Simulation summary

Crystal & Space group & System & Method & Remark & Substitution energy [eV] \\
\hline
GaAlCl$_4$ & P2$_1$/c & O$_\text{Cl}$ (site 2 of 4), sublattice concentration 1/16 & DFT (LDA) & doubtful: it includes the strain energy of another functional's geometry & -0.19 \\